First-principles data

DFT (r2SCAN) run on Ta2C (tantalum hemicarbide) (space group P-3m1, #164), sodium interstitial defect (remark: not checked against measurements) finished: heat of solution of Na from bulk sodium = 8.52 eV
r2SCAN+rVV10 on rescaled r2SCAN geometries run on WC (tungsten carbide) (space group P-6m2, #187), bound S–vacancy pair, with the vacancy on the C site,, S coordinated by 6 W and 8 C, vacancy formation energy included, S from H2S releasing H2, removed C referenced to elemental C (remark: not checked against measurements) finished: solution energy E_sol excluding zero-point energy = 0.84 eV, ZPE-corrected solution energy (ZPE from r2SCAN) = 0.79 eV
DD-PBE0 on r2SCAN geometries run on added nickel atom in amorphous silicon oxycarbide with 9% C and no H, charge state 0, averaged over the lowest-energy site in each cell (remark: not checked against measurements; the glass is a bond-switching model; this method may prefer other sites) finished: insertion energy relative to an isolated Ni atom = -0.94 eV
DD-PBE0 on r2SCAN geometries run on an extra W atom in amorphous Si2N2O, charge 0, mean over cells' lowest sites (remark: not checked against measurements; a learned potential made the glass; the guest binds to a flaw of the glass in some cells) finished: insertion energy relative to an isolated W atom = -3.97 eV
r2SCAN+rVV10 on rescaled r2SCAN geometries run on Nb2N (diniobium nitride) (space group P-31m, #162), bound F–vacancy pair, with the vacancy on the N site,, lowest-energy N site, F with 6 Nb neighbours, incl. vacancy formation energy, F from HF with H2 as by-product, μ(N) from elemental N (remark: not checked against measurements) finished: solution energy E_sol excluding zero-point energy = 4.75 eV, ZPE-corrected solution energy (ZPE from r2SCAN) = 4.68 eV
DFT (r2SCAN) run on TiSi (titanium monosilicide) (space group Pnma, #62), beryllium at the titanium position (remark: not checked against measurements) finished: solution energy of Be relative to bulk Be and bulk Ti = 3.45 eV
DFT (r2SCAN) run on ZrN (zirconium mononitride) (space group Fm-3m, #225), bromine interstitial defect, most stable site: Br substituting for N with the N atom pushed out, Br with 4 N and 6 Zr neighbours, N atoms relaxed off their lattice sites, relative to gaseous Br2 (remark: not checked against measurements; the small cell strains the interstitial, raising its energy) finished: solution energy E_sol excluding zero-point energy = 8.88 eV, heat of solution with zero-point correction = 8.92 eV
optB86b-vdW on r2SCAN geometries run on Ta2AlC (space group P6_3/mmc, #194), magnesium interstitial defect (remark: not checked against measurements; it pushes an atom of Al off its site) finished: heat of solution of Mg from bulk magnesium = 2.89 eV